Calculated properties

Q: What does r2SCAN+rVV10 give for the (11-20) surface of CeTi2O6 in P-31m (10.1 Å film)?
A: The ionization potential (IP) is 7.3 eV.

Q: What does HSE06 give for BaSn2Te3(010) surface in C2/c, monoclinic (9.9 Å film)?
A: The theoretical Eg is 1.3 eV.

Q: What does r2SCAN give for neutral antisite Mg on the Pt sublattice (Mg_Pt) (site 5 of 5) in Mg3ScPt12 in P4/mmm, tetragonal (32-atom cell)?
A: The density of states within about 0.4 eV of the Fermi energy is 0.649 states/eV per atom.

Task: estimate the MACE-MPA-0 (machine-learned potential) result for neutral antisite Al on the As sublattice (Al_As) in Ga2Al2P3As in Cmm2, orthorhombic (32-atom cell, from the pure elements).
Answer: E_f 2.3 eV

Q: What does HSE06 give for the (100) surface of Mg2HfO4 in C2/m (15.8 Å film)?
A: The theoretical Eg is 5.6 eV.

Task: estimate the MGGAC result for MgYNi2Si2(11-20) surface in P-3m1, trigonal (8.1 Å film).
Answer: density of states within about 0.2 eV of the Fermi energy 0.584 states/eV per atom

Q: What does r2SCAN+SOC give for the (001) surface of Zr3NbN3 in Cmcm (11.5 Å film)?
A: The density of states within about 0.2 eV of the Fermi energy is 0.524 states/eV per atom.

Q: What does LDA give for Si on the Ga site (Si_Ga) (site 1 of 7) in Ga7P2Sb5 in Cm, monoclinic (1 in 21) (remark: doubtful: it includes the strain energy of another functional's geometry)?
A: The substitutional energy is 1.0 eV.